First-principles data

DFT (r2SCAN) predicts that CaY$_3$O$_2$N$_2$ [P3m1] has a cell volume per atom of 18.1 A^3/atom. DFT (r2SCAN) gives Nd$_3$Ga$_5$O$_{12}$ garnet a cell volume per atom of 12.3 A^3/atom. DFT (r2SCAN) predicts that CsRb$_5$BaSi$_8$O$_{20}$ [Pm] has a cell volume per atom of 17.4 A^3/atom. hybrid DFT (HSE06) gives K$_{10}$Zn$_4$Ge$_4$S$_{17}$ [I$\bar{4}$m2] a cell volume per atom of 27.2 A^3/atom.